{"formula": "gaseous CFCl", "case": "name: chlorofluoromethylene", "xc": "r²SCAN-D4//ωB97X-D3(BJ)", "remark": "this method's mean absolute error is over its lab check's limit", "vertical IP [eV]": 10.64, "adiabatic electron affinity EA_ad [eV]": 1.25}
{"formula": "HCl(a) → Cl(a) + H(a) dissociation step on the Si-terminated TaSi2(10-12) facet", "xc": "harmonic transition-state theory on rev-vdW-DF2", "remark": "this method missed its lab check on barriers", "log10(k1/s⁻¹), forward step, T = 200 °C": 11.1, "log10(k1/s⁻¹), forward step, T = 300 °C": 11.2, "log10(k1/s⁻¹), forward step, T = 400 °C": 11.2, "log10 of the reverse rate coefficient in s⁻¹ per surface site at 300 °C, for unit coverages of the reacting species": 0.1, "log10 of the reaction probability per gas-surface collision at 300 °C": -0.9}